{"formula": "hexagonal cobalt metal", "sg": "P63/mmc", "case": "B atoms dispersed at random in the lattice interstices, 6.2 per 100 host sites, ferromagnetic initial configuration, static lattice, directionally averaged", "xc": "PBEsol + Kubo-Greenwood", "remark": "not checked against measurements; functionals differ widely on it; many defects may have changed form on relaxing; not fully relaxed", "residual resistivity of one spin channel alone (spin parallel to the starting moments) [μΩ cm]": 33, "residual resistivity of one spin channel alone (spin antiparallel to the starting moments) [μΩ cm]": 100}
{"formula": "Co50W50 in amorphous form", "case": "melt-quenched, parallel starting moments, frozen lattice", "xc": "LDA + Kubo-Greenwood on PBEsol geometries", "remark": "the same calculation in PBEsol missed its lab check on glasses; a learned potential made the glass", "residual resistivity of one spin channel alone (spin parallel to the starting moments) [μΩ cm]": 240, "residual resistivity of one spin channel alone (spin antiparallel to the starting moments) [μΩ cm]": 240}